First-principles data

The reaction N-H* + LaCp3 → N-La(C5H5)2* + CpH (LaCp3 = tris(cyclopentadienyl)lanthanum) on non-crystalline Si<sub>3</sub>N<sub>4</sub> with 4.3 surface NH<sub>2</sub> and 4.3 surface NH per square nanometer (1.16 nm² cell, gas at 10 Pa) was studied in transition-state theory on HSE06-D3(BJ)//r²SCAN+rVV10 (remark: r2SCAN+rVV10 missed its lab check on sticking probabilities; crowded by its periodic images; its edge-sharing tetrahedra may be unusually reactive; one patch of a glass that a learned potential made; the slab has a lower form), where its Arrhenius activation energy of the reaction from the adsorbed state at 250 °C equals 0.86 eV, its log k (base 10, k in s⁻¹) for the surface reaction from the adsorbed state at 250 °C equals 5.0, its log10 k<sub>r</sub> (reverse reaction, k<sub>r</sub> in s⁻¹) at 250 °C equals 9.8 and its decadic logarithm of the reaction probability per incident molecule at 250 °C equals 0.0.

Within transition-state theory on optB88-vdW//r²SCAN+rVV10, the reaction O-H* + HfCp(NMe2)3 → O-Hf(C5H5)(NMe2)2* + HNMe2 (HfCp(NMe2)3 = (cyclopentadienyl)tris(dimethylamido)hafnium) at a full inhibitor layer of acetic acid (bound by AcOH + OH* → C2H3O2* + H2O; 3.4 per nm²) on a-SiO<sub>2</sub> slab with 4.1 surface OH per nm² (1.45 nm² cell, gas at 10 Pa) (remark: not checked against measurements; an unconfirmed saddle; one patch of a glass that a learned potential made; the slab has a lower form; with estimated vibrations) is found to have an Arrhenius activation energy of the reaction from the adsorbed state at 250 °C of 0.71 eV, a log k (base 10, k in s⁻¹) for the surface reaction from the adsorbed state at 250 °C of 3.4, a log10 k<sub>r</sub> (reverse reaction, k<sub>r</sub> in s⁻¹) at 250 °C of 12.4 and a decadic logarithm of the reaction probability per incident molecule at 250 °C of -6.9.

The reaction MoOCl4 → MoOCl3* + Cl* at a full inhibitor layer of butanal (bound by butanal → C4H7O* + ½ H2; 4.0 per nm²), less one molecule per cell, on bare W(110) slab (1.48 nm² cell, gas at 10 Pa) was studied in transition-state theory on r²SCAN+rVV10 (remark: not checked against measurements; from a constrained structure, not a true saddle; the inhibitors move aside, over an unknown barrier; with estimated vibrations), where its Arrhenius activation energy of the reaction from the adsorbed state at 400 °C equals 0.10 eV, its log10 of the frequency factor for reaction of the adsorbed molecule in s⁻¹ at 400 °C equals 13.2, its log k (base 10, k in s⁻¹) for the surface reaction from the adsorbed state at 400 °C equals 12.4, its log10 k<sub>r</sub> (reverse reaction, k<sub>r</sub> in s⁻¹) at 400 °C equals 10.7 and its log10 of the site-normalised forward rate (s⁻¹) at 400 °C, reverse step neglected equals 4.1.

Within transition-state theory on ωB97M-V//r²SCAN+rVV10, the reaction O-H* + InCp → O-In* + CpH (InCp = (cyclopentadienyl)indium) on a-Al<sub>2</sub>O<sub>3</sub> slab with 7.2 surface OH per nm² (1.11 nm² cell, gas at 10 Pa) (remark: r2SCAN+rVV10 missed its lab check on sticking probabilities; one patch of a glass that a learned potential made; the adsorbed molecule has a nearly broken bond; the slab has a lower form) is found to have an Arrhenius activation energy of the reaction from the adsorbed state at 250 °C of 0.94 eV and a log k (base 10, k in s⁻¹) for the surface reaction from the adsorbed state at 250 °C of 4.1.